Calculated properties

PBE+D3(BJ) run on ordered Ge1.5Si1.5N4 (R3), neutral vacancy on the N sublattice (V_N) (next to 1 Ge and 2 Si), 28-site supercell finished: total spin magnetic moment of the cell = 1 μ_B, largest atomic spin magnetic moment = 0.375 μ_B
LDA run on ScInAlN3 (P3m1), neutral vacancy on the Al sublattice (V_Al), 24-site supercell (remark: doubtful: the moment doesn't fit the electron count, so bands are partly filled on this k-mesh) finished: total spin magnetic moment of the cell = 1.173 μ_B, largest atomic spin magnetic moment = 0.247 μ_B
r2SCAN+rVV10 run on BaSr2MgGe2O8 (P-3m1), F-on-O substitution (F_O) (2-fold site), 1 out of 16 (remark: doubtful) finished: total spin magnetic moment of the cell = 1 μ_B, largest atomic spin magnetic moment = 0.121 μ_B
r²SCAN run on KBiTe2 (R-3m), As-on-Te substitution (As_Te), 1-in-14 doping, with -0.8% equibiaxial strain parallel to (0001) finished: total spin magnetic moment of the cell = 1 μ_B, largest atomic spin magnetic moment = 0.170 μ_B
r2SCAN+rVV10 run on In2GaAlN4 (P21), Fe-on-Ga substitution (Fe_Ga), 1 out of 4 finished: total spin magnetic moment of the cell = 5 μ_B, largest atomic spin magnetic moment = 3.571 μ_B
PBE+D3(BJ) run on ordered AlSe0.625S0.375 (P3m1), neutral vacancy on the Al sublattice (V_Al) (site 3 of 8), 48-site supercell (remark: doubtful: the moment doesn't fit the electron count, so bands are partly filled on this k-mesh) finished: total spin magnetic moment of the cell = 0.625 μ_B, largest atomic spin magnetic moment = 0.029 μ_B
HSE run on HfNbCrN3 (P3m1), O-on-N substitution (O_N) (next to 3 Hf and 3 Nb), 1 out of 12 (remark: doubtful: the cells may differ in a second way, such as a distortion that only some of them made, so their differences needn't come from the stated change) finished: total spin magnetic moment of the cell = 9.371 μ_B, largest atomic spin magnetic moment = 2.386 μ_B
HSE run on ordered W0.75Mo0.25O3 (Cm), N-on-O substitution (N_O) (site 6 of 7), 8.33% N doping finished: total spin magnetic moment of the cell = 1 μ_B, largest atomic spin magnetic moment = 0.579 μ_B
PBE+D4 run on In2CS (R3m), neutral vacancy on the In sublattice (V_In) (4-fold site), 28-site supercell (remark: doubtful: the moment doesn't fit the electron count, so bands are partly filled on this k-mesh) finished: total spin magnetic moment of the cell = 1.222 μ_B, largest atomic spin magnetic moment = 0.452 μ_B
PBE+D3(BJ) run on ordered In0.5Al0.5N (Cm), Si-on-N substitution (Si_N) (next to 3 Al and 1 In), +1% biaxial strain in the (10-10) plane (indexed on the ordered cell), 1 in 16 finished: total spin magnetic moment of the cell = 1 μ_B, largest atomic spin magnetic moment = 0.170 μ_B
GGA-PBE run on ilmenite-type MnSnO3 (R-3), Nb substituting for Sn, 1 in 8 (remark: doubtful) finished: total spin magnetic moment of the cell = 0.029 μ_B, largest atomic spin magnetic moment = 4.066 μ_B
r²SCAN run on calcite-type GaBO3 (R-3c), Be substituting for B, 1 in 8 finished: total spin magnetic moment of the cell = 1 μ_B, largest atomic spin magnetic moment = 0.151 μ_B